ordered Mg$_{0.375}$Cd$_{0.375}$Zn$_{0.25}$Se (P$\bar{4}$), neutral Mg vacancy (site 2 of 2), 32 atoms/cell; r2SCAN+D4 (remark: doubtful: the moment doesn't fit the electron count, so bands are partly filled on this k-mesh); net spin magnetization integrated over the cell 1.876 Bohr magnetons; largest local magnetic moment (spin contribution) 0.281 Bohr magnetons
intermetallic Ag$_7$Cu$_2$(100) surface (C2/m), slab thickness = 13.0 Å; BEEF-vdW (remark: doubtful); work function 4.32 eV
ordered Fr$_2$MgSe$_{1.5}$S$_{0.5}$ (Cm); hybrid DFT (HSE06); computed band gap E$_g$ 2.82 eV
PbSnO3 (C2/m); DFT (r2SCAN); a-axis lattice constant 14.31 Å; cell length b 3.258 Å; unit cell dimension c 7.639 Å; density 7.975 g/cm3; mean nearest-neighbour (NN) spacing 2.100 Å; conventional unit cell angle β 119.0 degrees [experiment: PbSnO3 (phase not stated): density = 8.1 g/cm³]